{"compound": "amorphous InGaZnO4", "system": "O atom (bonded to 2 Ga and 1 Zn; 3.67 Å from the defect) at interstitial H (charge -1; as H on metal; nearest metals Zn at 1.7 Å, Ga at 1.8 Å, Zn at 2.7 Å, Ga at 2.9 Å and Zn at 3.0 Å)", "method": "r2SCAN", "remark": "such values missed their lab check; a learned potential made the glass; usually not the lowest form at this charge", "C_Q(¹⁷O) [MHz]": 5.38, "asymmetry parameter η of the electric field gradient tensor": 0.43}
{"compound": "a-InZnO (In:Zn = 1:1)", "system": "O atom (bonded to 2 In and 2 Zn at 2.03 to 2.21 Å), defect-free quenched configuration #1", "method": "r2SCAN", "remark": "such values missed their lab check; a learned potential made the glass", "C_Q(¹⁷O) [MHz]": 2.28, "asymmetry parameter η of the electric field gradient tensor": 0.69}